Crystal & Symmetry & Functional & Result & experiment \\
\hline
tetragonal In₆P₅As & P4̄m2 & DFT-PBEsol & density 4.929 g/cm³; avg. NN distance rNN 2.554 Å; a-axis lattice constant 4.182 Å; c lattice constant 17.70 Å; average nearest-neighbor distance at the 4-coordinate In site 2.559 Å & - \\
wurtzite indium monoarsenide & - & DFT-PBE & density 5.318 g/cm³; avg. NN distance rNN 2.677 Å; a-axis lattice constant 4.367 Å; c lattice constant 7.174 Å; average nearest-neighbor distance at the 4-coordinate As site 2.680 Å & a = 4.274 Å (wurtzite); InAs (F-43m): density 5.69 g/cm³ \\
rhombohedral hafnium(IV) carbide & R3m & DFT-PBE & density 9.955 g/cm³; avg. NN distance rNN 2.168 Å; a-axis lattice constant 3.633 Å; c lattice constant 41.71 Å; average nearest-neighbor distance at the 4-coordinate Hf site 2.181 Å & HfC (cubic, Fm-3m): density 12.3 g/cm³ (293 K) \\
cubic K₂CuSbI₆ & Fm3̄m & DFT-r2SCAN & density 4.280 g/cm³; avg. NN distance rNN 3.103 Å; a-axis lattice constant 11.67 Å; average nearest-neighbor distance at the 2-coordinate I site 2.918 Å & - \\
rocksalt niobium(IV) carbide & Fm3̄m & DFT-PBE & density 7.736 g/cm³; avg. NN distance rNN 2.241 Å; a-axis lattice constant 4.483 Å; average nearest-neighbor distance at the 6-coordinate Nb site 2.241 Å & density 7.82 g/cm³ (cubic, theoretical (fully dense)), a = 4.47 Å (face centered cubic) \\
hexagonal zirconium(III) nitride & P6₃/mmc & DFT-PBEsol & density 7.402 g/cm³; avg. NN distance rNN 2.278 Å; a-axis lattice constant 3.165 Å; c lattice constant 5.442 Å; average nearest-neighbor distance at the 6-coordinate Zr site 2.278 Å & ZrN (phase not stated): density 7.09 g/cm³ (cubic) \\
trigonal elemental selenium & P3₁21 & PBE+D3(BJ) & density 5.365 g/cm³; avg. NN distance rNN 2.444 Å; a-axis lattice constant 4.061 Å; c lattice constant 5.134 Å; min. NN distance for Se 2.444 Å & density 4.79 g/cm³ (α, blue, hexagonal, 293 K), a = 4.364, c = 4.959 Å (trigonal A8, 298 K) \\
tetragonal Zn₂SSe & P4̄m2 & DFT-PBEsol & density 4.830 g/cm³; avg. NN distance rNN 2.361 Å; a-axis lattice constant 3.888 Å; c lattice constant 5.499 Å; min. NN distance for Zn 2.339 Å & - \\